Calculated properties

crystal & symmetry & theory & Poisson's ratio (Hill average) & longitudinal speed of sound in a polycrystal [km/s] & transverse speed of sound in a polycrystal [km/s] & elastic Debye temperature [K] \\
\hline
antiperovskite Ti3InC & Pm-3m & DFT-PBEsol & 0.240 & 6.943 & 4.060 & 545.8 \\